Simulation summary

compound	symmetry	functional	result
ordered SrGa₁.₅Al₀.₅	#187	DFT (r2SCAN)	mean Bader charge (Sr) 1.38 e; mean Bader charge (Ga) -1.14 e; mean Bader charge (Al) 0.67 e
Rb2MgTlSb2	Ibam	r²SCAN+rVV10	mean Bader charge (Rb) 0.74 e; mean Bader charge (Mg) 1.50 e; mean Bader charge (Tl) 0.03 e; mean Bader charge (Sb) -1.50 e